transition-state theory on rev-vdW-DF2//r²SCAN+rVV10 predicts that tricarbonyl(trimethylenemethane)ruthenium adsorbed on a full inhibitor layer of 1,3-diisopropylimidazol-2-ylidene (bound by IiPr → IiPr*; 1.3 per nm²), less one molecule per cell, on bare (111) face of copper (in-plane cell area 1.48 nm²) (remark: not checked against measurements; with estimated vibrations) has a log10[k_des,mol (s⁻¹)] at 150 °C of 12.1.
r²SCAN+rVV10 gives the reaction C6H18NSi2* → CH2* + C5H16NSi2* at a full inhibitor layer of hexamethyldisilazane (bound by SiMe3(NHSiMe3) → Si2C6H18N* + ½ H2; 2.0 per nm²) on bare (110) face of tungsten (in-plane cell area 1.48 nm²) (remark: this method missed its lab check on layers' densities and losses; some of the layer's molecules broke further as it was packed) an activation energy Ea of 0.12 eV.
transition-state theory on optB88-vdW//r²SCAN+rVV10 predicts that hydridodimethylaluminium adsorbed on a full inhibitor layer of butanethiol (bound by BuSH → C4H9S* + ½ H2; 5.6 per nm²), less one molecule per cell, on bare TiN(100) surface (1.78 nm² supercell, gas pressure 10 Pa) (remark: not checked against measurements; the reference layer relaxed to a lower form; with estimated vibrations) has a log10 of the equilibrium fractional coverage by the intact molecule at 250 °C, ignoring reactions of -4.7.
r²SCAN+rVV10 predicts that H2 adsorbed on amorphous Ta₂O₅ at an OH density of 4.7 nm⁻², with the O-Ru(C₅H₅)(CO)₂* product of RuCpEt(CO)2 + O-H* → O-Ru(C₅H₅)(CO)₂* + C₂H₆ (in-plane cell area 1.27 nm²) (remark: not checked against measurements; one patch of a glass that a learned potential made; the slab has a lower form) has an energy change on adsorption of the intact molecule (negative if bound) of -0.08 eV.
r²SCAN+rVV10 gives Mo(CO)6 adsorbed on bare (110) face of molybdenum (in-plane cell area 1.12 nm²) (remark: the adsorbed molecule has a nearly broken bond) a shortest Mo_mol···Mo_surf contact of 2.69 Å.
transition-state theory on r²SCAN+rVV10 predicts that the reaction O-H* + MoO2Cl2 → O-MoO2Cl* + HCl on GaN(0001) fully covered by OH and H₂O in a 3:1 ratio, one per top Ga site (1.05 nm² supercell, gas pressure 10 Pa) (remark: this method missed its lab check on sticking probabilities; a lower path may exist; includes a rearrangement of the surface; other bonds change too; the polar slab has an unscreened field; the slab has a lower form) has an Arrhenius activation energy at 250 °C, relative to the adsorbed state of 0.98 eV, a log10 of the prefactor of the reaction from the adsorbed state in s⁻¹ at 250 °C of 12.6 and a log10[k(250 °C)/s⁻¹] for the adsorbed precursor state reacting of 3.2.
transition-state theory on r²SCAN+rVV10 predicts that the reaction O-H* + HfCl4 → O-HfCl3* + HCl at a full inhibitor layer of pyridine (bound by pyridine → C5H4N* + H*; 2.0 per nm²) on amorphous MoO₃ with 4.1 × 10¹⁴ OH/cm² (model of Mo native oxide) (1.46 nm² supercell, gas pressure 10 Pa) (remark: not checked against measurements; from a constrained structure, not a true saddle; its electronic state is in doubt; one patch of a glass that a learned potential made; with estimated vibrations) has an Arrhenius activation energy at 250 °C, relative to the adsorbed state of 0.81 eV and a log10[k(250 °C)/s⁻¹] for the adsorbed precursor state reacting of 5.3.
transition-state theory on r²SCAN+rVV10 predicts that the reaction [C9H15N2]* + Ru(EtCp)2 → EtCp* + [C9H15N2]Ru(EtCp)* (Ru(EtCp)2 = bis(ethylcyclopentadienyl)ruthenium) at a full inhibitor layer of 1,3-diisopropylimidazol-2-ylidene (bound by IiPr → C9H15N2* + ½ H2; 1.9 per nm²) on bare Ru(0001) (1.57 nm² cell, gas at 10 Pa) (remark: not checked against measurements; from a constrained structure, not a true saddle; the final products' energy is unknown; with estimated vibrations) has a log₁₀ of the net reaction rate per surface site (s⁻¹) at 150 °C, side reactions ignored of -68.2, a log₁₀ of the net reaction rate per surface site (s⁻¹) at 250 °C, side reactions ignored of -55.5 and a log₁₀ of the net reaction rate per surface site (s⁻¹) at 350 °C, side reactions ignored of -46.8.
HSE06-D3(BJ)//r²SCAN+rVV10 gives the reaction O-H* + Hf(NMe2)4 → O-Hf(NMe2)3* + HNMe2 (Hf(NMe2)4 = tetrakis(dimethylamido)hafnium) at a full inhibitor layer of dichlorodimethylsilane (bound by SiMe2Cl2 + H* → SiC2H6Cl* + HCl; 3.3 per nm²) on amorphous HfO₂ with 6.7 OH per 100 Å² of surface (in-plane cell area 1.19 nm²) (remark: not checked against measurements; one patch of a glass that a learned potential made) a TS energy relative to separated reactants of 1.79 eV, a transition-state energy relative to the adsorbed state of 2.58 eV and an increase in TS energy caused by the inhibitor, relative to the uninhibited surface, each at its best site of 3.85 eV.
transition-state theory on HSE06-D3(BJ)//r²SCAN+rVV10 gives bis(ethylcyclopentadienyl)ruthenium adsorbed on a full inhibitor layer of 1,2-ethanedithiol (bound by ethanedithiol + NH2* → C2H5S2* + NH3; 3.4 per nm²), less one molecule per cell, on a-Si₃N₄ slab terminated by NH₂ (4.3 nm⁻²) and NH (4.3 nm⁻²) (in-plane cell area 1.16 nm²) (remark: not checked against measurements; one patch of a glass that a learned potential made; the reference layer relaxed to a lower form; the slab has a lower form; with estimated vibrations) an Arrhenius activation energy for molecular desorption (250 °C) of 0.82 eV, a log10[k_des,mol (s⁻¹)] at 150 °C of 8.5, a log10[k_des,mol (s⁻¹)] at 250 °C of 10.4 and a log10[k_des,mol (s⁻¹)] at 350 °C of 11.6.
transition-state theory on rev-vdW-DF2//r²SCAN+rVV10 gives the reaction SiMe2Cl2 → SiMe2Cl* + Cl* (with one of the surface's OH pulled off it and onto the Si in the product's settled form, so that the unit has no bond to the surface; SiMe2Cl2 = dichlorodimethylsilane) on amorphous Al₂O₃ with 7.2 OH per 100 Å² of surface (1.11 nm² supercell, gas pressure 10 Pa) (remark: this method missed its lab check on sticking probabilities; a lower path may exist; one patch of a glass that a learned potential made; the slab has a lower form; with estimated vibrations) a log10[k(250 °C)/s⁻¹] for the adsorbed precursor state reacting of 1.7.
transition-state theory on r²SCAN+rVV10 predicts that the reaction Ru(dmpd)* + H2 → RuH* + Hdmpd on amorphous WO3 with 4.1 OH per nm² (a model of tungsten's native oxide), carrying the product of O-H* + Ru(dmpd)2 → O-Ru(dmpd)* + Hdmpd (1.46 nm² cell, gas at 10 Pa) (remark: not checked against measurements; a structure isn't fully relaxed; one patch of a glass that a learned potential made; the precursor's own reaction is doubtful) has an Ea for desorption of the gaseous product (Arrhenius, 250 °C) of 3.77 eV, a log₁₀ of the Arrhenius prefactor for desorption of the gaseous reaction product, in s⁻¹, at 250 °C of 20.0 and a log10 of the desorption rate constant of the gaseous product in s⁻¹ at 250 °C of -16.3.
transition-state theory on ωB97M-V//r²SCAN+rVV10 gives the reaction [C4H9O3P]H* + Ru(EtCp)(dmpd) → [C4H9O3P]Ru(EtCp)* + Hdmpd (Ru(EtCp)(dmpd) = (2,4-dimethylpentadienyl)(ethylcyclopentadienyl)ruthenium) at a full inhibitor layer of butylphosphonic acid (bound by BuPO3H2 + OH* → PC4H10O3* + H2O; 3.4 per nm²) on amorphous SiO₂ with 4.1 OH per 100 Å² of surface (1.45 nm² supercell, gas pressure 10 Pa) (remark: not checked against measurements; a higher saddle may lie on the way; an unconfirmed saddle; one patch of a glass that a learned potential made; the separated products may be too high; the slab has a lower form; with estimated vibrations) a log₁₀ of the net reaction rate per surface site (s⁻¹) at 250 °C, side reactions ignored of -7.9 and a log₁₀ of the net reaction rate per surface site (s⁻¹) at 350 °C, side reactions ignored of -6.7.
RPBE//r²SCAN+rVV10 predicts that the reaction Si(nPr)(OMe)3 → C6H15O3Si* + H* (by C-H scission, on the surface's metal atoms; Si(nPr)(OMe)3 = trimethoxy(propyl)silane) on bare TaN(100) (cubic, distorted) (in-plane cell area 1.54 nm²) (remark: r2SCAN+rVV10 missed its lab check on barriers; a structure isn't fully relaxed; its electronic state is in doubt; the ideal slab's distortion is peculiar to this cell) has a transition-state energy relative to the adsorbed state of 1.72 eV and a TS energy relative to separated reactants of 1.19 eV.
r²SCAN+rVV10 gives the reaction MoO2Cl2 → MoOCl2(H)* + O* (in which the surface's Si-Ge bond parts, with what it took from the surface in brackets, with further changes of bonds) on Si₀.₅Ge₀.₅(100):OH,H with OH on Si and H on Ge in each dimer, alternating sides along the row (in-plane cell area 1.22 nm²) (remark: this method missed its lab check on barriers; one random arrangement of the alloy) a TS energy relative to separated reactants of 0.03 eV.